Computed values

When trigonal Be2PbS3 (No. 164) is calculated with DFT-PBEsol, the formation energy is -0.48 eV per atom.